Computed values

v2-sregTM run on YPt₂Pd (P4/mmm, tetragonal), neutral point defect Pdᵢ, simulation box of 32 atoms finished: density of states within about 0.4 eV of the Fermi energy = 0.540 states/eV per atom
r2SCAN run on (1 0 0) Ti₂MoGe₂ surface (P4/mbm, tetragonal), d_slab = 13.2 Å finished: workfunction = 4.30 eV